Simulation summary

Calculations on a nanosheet of BSb with r²SCAN+D3(BJ) yield a mean in-plane stiffness (2D Young's modulus) of 93.18 N/m.